First-principles data

r²SCAN+D4, at 0 K, by one route gives beta-GaO(OH) (Pmn21) a spontaneous polarization of 33.5 μC cm⁻².
DFT (PBEsol) predicts that Y2B3C5 (Amm2, no. 38) has a net magnetic moment μ of 0.00 μB per atom.